DFT results

With r2SCAN, we obtain for Ru2 Si2 Zr1 [I4/mmm, #139] a net magnetic moment of 0.0 μB/atom.
Calculations on NbSeS3 [P-1] with r²SCAN+rVV10 yield a net magnetic moment of 0.0 μB/atom.
Calculations on O3 Rh1 Tl1 [R3c, #161] with r2SCAN yield a net magnetic moment of 0.0 μB/atom.
Calculations on AlF3 (aluminum trifluoride) [Imma, #74] with r2SCAN yield a net magnetic moment of 0.0 μB/atom.
Calculations on Fe1 H2 Ti1 [Cmmm, #65] with r2SCAN yield a net magnetic moment of 0.0 μB/atom.
Calculations on La2 Mg1 Si2 Te2 [P-3m1, #164] with r2SCAN yield a net magnetic moment of 0.0 μB/atom.
Calculations on O2 Rb1 Y1 [R-3m, #166] with r2SCAN yield a net magnetic moment of 0.0 μB/atom.
Calculations on Li2HfO3 [C2/m] with r²SCAN+rVV10 yield a net magnetic moment of 0.0 μB/atom.
With r2SCAN, we obtain for NaSn5 [P-421m] a net magnetic moment of 0.0 μB/atom.
With r2SCAN, we obtain for Ba1 Eu1 S6 [P-4, #81] (remark: the magnetic order is undecided) a net magnetic moment of 0.9 μB/atom.
Calculations on F2 O1 Te1 [P2_1, #4] with r2SCAN yield a net magnetic moment of 0.0 μB/atom.
With r2SCAN, we obtain for H1 Na3 O1 [R3c, #161] a net magnetic moment of 0.0 μB/atom.
Calculations on B1 Os2 Pt1 [P-3m1, #164] with r2SCAN yield a net magnetic moment of 0.0 μB/atom.
With r²SCAN+U, we obtain for Ba1 Ni1 O2 [Cmcm, #63] a net magnetic moment of 0.0 μB/atom.
Calculations on Mg1 Na2 S4 Sn1 [P2/m, #10] with r2SCAN yield a net magnetic moment of 0.0 μB/atom.
Calculations on C4 Cl4 Th1 Y3 [Cm, #8] with r²SCAN+rVV10 yield a net magnetic moment of 0.0 μB/atom.